* Sn2Ge5Se7 (C2/m), -3% uniaxial strain along [001], other dimensions held: SevenNet-l3i5 (machine-learned potential) strain energy Es 5.265 meV atom⁻¹, uniaxial tensile stress (negative in compression) -2.321 GPa
* hexagonal ordered SnSe0.5Te1.5 (P-6m2, No. 187), same cell size and shape as Mo2SeTe3: rev-vdW-DF2 average nearest-neighbour interatomic distance 2.949 Å, mean Sn-site bond distance (CN = 6) 2.988 Å
* TiVO4 (P21/c): AM05 calculated band gap Eg 0.00 eV
* tetragonal Ba2AsTaO6 (P4/mmm, No. 123): SevenNet-0 (machine-learned potential) formation energy from the elements -2.48 eV per atom
* MoTe2, sheet: LDA (remark: without LO-TO splitting) maximum zone-center phonon frequency (no LO-TO splitting) 300 1/cm
* rhombohedral LuTlSe2 (R-3m, No. 166), same cell size and shape as ScTlSe2: PBEsol (remark: without LO-TO splitting) maximum zone-center phonon frequency (no LO-TO splitting) 178 1/cm
* orthorhombic ordered Ga0.6Al0.4Sb0.4As0.6 (Imm2, No. 44): PET-MAD-S 1.6 (machine-learned potential) lowest zone-centre optic mode frequency (negative when imaginary) 55.15 1/cm
* tetragonal ordered Hf0.5Zr0.5O2 (P-4m2, No. 115), uniaxial strain ∥ [001]: +3%, transverse dimensions constant: PBE lowest zone-centre optic mode frequency (negative when imaginary) 27.92 1/cm, ε∞ (isotropic average) 5.187, polarization-averaged long-wavelength refractive index 2.277, signed birefringence (nε − nω) -0.144
* monoclinic SrFeNiO4 (Cm, No. 8): r2SCAN net spin moment 0.00 Bohr magnetons per atom
* Zr3Se2S4 (P-1): optB88-vdW hole conductivity effective mass (directional harmonic mean) 0.691 mₑ
* HfSi2O6 (C222), -2% uniaxial strain along [010]: PBE volume per atom 17.1 Å³/atom
* hexagonal ordered Sb0.5P1.5In (P-6m2, No. 187): PBE+D3 (remark: doubtful) N(E) within ~0.2 eV of EF 0.380 states/eV per atom
* La2SSe2 (P-6m2), -1.5% biaxial strain in the (10-10) plane: LDA strain energy Es 3.419 meV atom⁻¹, mean in-plane stress σ∥ (positive = tensile) -1.053 GPa
* orthorhombic CrSn2 (Fddd, No. 70): MACE-MPA-0 (machine-learned potential) (remark: not the ground state) formation energy from the elements 0.14 eV per atom
* Al (Fm-3m): LDA bulk modulus B 94 GPa; vs lab value: bulk modulus 72 GPa (approximate value)
* orthorhombic W2CoPtP2 (Pmn2_1, No. 31), -1.5% equibiaxial strain in (001), other strain components zero: PBE N(E) within ~0.4 eV of EF 0.604 states/eV per atom, strain energy Es 10.79 meV atom⁻¹, mean in-plane stress σ∥ (positive = tensile) -8.731 GPa